When rhombohedral InAlGa2O6 in R3, No. 146 is calculated with DFT-HSE06 (remark: doubtful: it includes the strain energy of another functional's geometry), the energy of mixing from InAl3O6 and InGa3O6 in the R3 structure is 2.012 meV/atom. We ran DFT-r2SCAN on a sheet of CoCl2 and found that its calculated gap between filled and empty levels is 1.409 eV. When B2 CoAl in Pm-3m is calculated with DFT-PBEsol, the density of states within about 0.2 eV of the Fermi level is 0.439 states/eV per atom and the mean Fermi velocity is 3.139 10⁵ m/s. We ran revPBE on monoclinic Ta5Sb3As in Cm, No. 8 (remark: doubtful: it includes the strain energy of another functional's geometry) and found that its energy of mixing from Ta5As4 and Ta5Sb4 in the I4/m structure is 4.557 meV/atom. We ran DFT (LDA) on B substituting for N (B_N) (next to 3 Mo and 3 Ti) in trigonal TiMo3N4 in P-3m1, No. 164 (+2% equibiaxial strain parallel to (0001), B doping level 6.25%) and found that its lattice constant a is 2.867 Å, its lattice constant c is 11.02 Å, its mean distance from the doped site to its 6 nearest neighbours is 2.176 Å and its change in volume per atom is 0.396 %. When Si7P in R-3m (close pair) is calculated with GFN1-xTB (tight binding), the interaction energy of the pair (negative for attraction) is -0.236 eV. We ran PBE+D3 on the (001) surface of KNa2AuO2 in Pnnm (7.9 Å film) and found that its electron affinity is 1.8 eV. We ran DFT-PBE on an isolated sheet of Hf4S3TeSe4 and found that its energy of mixing from Hf4S3Se5 and Hf4S3Te5 as such sheets is 2.441 meV/atom. When orthorhombic TiNbSi4 in F222, No. 22 is calculated with PET-OMat-S (machine-learned potential) (remark: without LO-TO splitting), the top optical phonon is 415 cm⁻¹. We ran DFT-PBE on P substituting for Se (P_Se) in a sheet of MoSe2 (12.5% P substitution) (remark: doubtful: the moment doesn't fit the electron count, so bands are partly filled on this k-mesh) and found that its net spin moment of the cell is 0.875 μB and its largest spin moment on one atom is 0.151 μB. We ran DFT-PBEsol on monoclinic CdZn3S3Se in Pm, No. 6 ((001) biaxial strain ε∥ = +1%, ordered-cell indexing) and found that its calculated widest gap near the Fermi level is 1.478 eV and its calculated gap between filled and empty levels is 1.478 eV. When the (010) surface of SnSi5 in Imm2 (11.9 Å film, hydrogen-capped) is calculated with HSE06@PBE, the electron affinity is 3.4 eV. We ran DFT-PBEsol on an isolated sheet of Nb2W2Te3Se5 (remark: doubtful) and found that its ionization potential is 5.3 eV. When P substituting for Te (P_Te) (site 1 of 5) in a sheet of BiSb3SeTe5 (20% P substitution) is calculated with DFT-PBEsol (remark: doubtful), the work function is 5.1 eV. We ran PBE+D3(BJ) on a sheet of Cd2HgCl6 in C2/m (1 layer) and found that its cleavage energy is 0.2 J/m². We ran vdW-DF-C09 on a neutral C vacancy (next to 2 Ti and 4 Zr) in Zr4TiC5 in C2/m (30-atom cell, from the pure elements) (remark: doubtful: it includes the strain energy of another functional's geometry) and found that its defect formation energy is 1.2 eV. We ran DFT-PBE on Ga2Al5 in R-3m and found that its density of states within about 0.4 eV of the Fermi level is 0.389 states/eV per atom. When a (100)-oriented surface of orthorhombic TiSi in Cmmm, No. 65 (film 7.2 angstroms in thickness) is calculated with rVV10, the work function is 4.1 eV. We ran PBE+D3(BJ) on an isolated sheet of orthorhombic SnO in Pmn2_1, No. 31 (3 monolayers) and found that its mean distance to the nearest neighbour is 2.153 Å, its height between the outermost atoms is 14.22 Å and its mean spacing of the layers is 5.763 Å. We ran DFT-r2SCAN on orthorhombic InBi in Immm, No. 71 and found that its density of states within about 0.4 eV of the Fermi level is 0.444 states/eV per atom. When the (001) surface of W2C in Pbcn (5.2 Å film) is calculated with DFT-PBEsol, the mean distance to the nearest neighbour is 2.053 Å, the distance between the film's outermost nuclei is 3.508 Å and the shortest distance between two atoms is 2.053 Å. When an isolated sheet of monoclinic MgP2SnS6 in C2, No. 5 (2 monolayers) is calculated with rev-vdW-DF2, the mean electron mass is 0.68 electron masses. We ran PET-OMat-S (machine-learned potential) on a (001)-oriented surface of rutile IrO2 (film 8.0 angstroms in thickness) and found that its surface energy is 2.3 J/m². We ran DFT-PBEsol on a (11-20)-oriented surface of hexagonal TiMoN2 in P-6m2, No. 187 (film 3.5 angstroms in thickness) and found that its density of states within about 0.2 eV of the Fermi level is 0.567 states/eV per atom.